crystal & space group & method & theoretical E$_{g}$ [eV] \\
\hline
Bi$_{2}$SSe$_{2}$ & #160 & HSE06+D3(BJ) & 0.93 \\